Simulation summary

OFR2 predicts that tetragonal Hf$_{2}$Ge in I4/mcm (remark: doubtful: it includes the strain energy of another functional's geometry) has an E$_{form}$ of -0.7 eV atom⁻¹.
r²SCAN predicts that Hf2TiNi2 in Immm has an E$_{form}$ of -0.3 eV atom⁻¹.
r2SCAN-L gives trigonal Mn$_{2}$CoO$_{6}$ in P$\bar{3}$1m (remark: doubtful: it includes the strain energy of another functional's geometry) an E$_{form}$ of -1.6 eV atom⁻¹.
r²SCAN predicts that NaAg3S2 in Fd-3m has an E$_{form}$ of -0.5 eV atom⁻¹.
MACE-MPA-0 (machine-learned potential) predicts that cubic ordered NbCoSi$_{0.75}$Ge$_{0.25}$ in P$\bar{4}$3m has an E$_{form}$ of -0.5 eV atom⁻¹.
MACE-MPA-0 (machine-learned potential) gives Zr2VN2 in C2/m an E$_{form}$ of -1.3 eV atom⁻¹.
GGA-PBEsol gives orthorhombic ordered Ge$_{0.25}$Si$_{0.75}$ in Pmmn an E$_{form}$ of 0.0 eV atom⁻¹.
SevenNet-l3i5+D3(BJ) (machine-learned potential) gives ZrO2I2 in P-1 an E$_{form}$ of -1.4 eV atom⁻¹.
r²SCAN gives monoclinic ordered Hf$_{0.25}$Zr$_{0.75}$IrSn in Pm an E$_{form}$ of -0.7 eV atom⁻¹.
GGA-PBEsol predicts that triclinic Ag$_{2}$CdSiSeTe$_{3}$ in P1 has an E$_{form}$ of -0.2 eV atom⁻¹.
WC predicts that PdAgO2 in C2/m (remark: doubtful: it includes the strain energy of another functional's geometry) has an E$_{form}$ of -0.4 eV atom⁻¹.
GGA-PBEsol gives SnPtO4 in I41md an E$_{form}$ of -1.1 eV atom⁻¹.